Calculations on reacted Ta(NtBu)(NMe2)3 (turned into C10H29N4Ta (with H2 from the slab, on O)) on α-cristobalite SiO2(101) surface with 4.9 single silanol groups per nm² (adsorption density 0.61 nm⁻²) with r2SCAN on r2SCAN+rVV10 geometries (remark: other products may be lower) yield a vacuum-level shift upon adsorption (vs. the adsorbate-free surface) of -1.14 eV.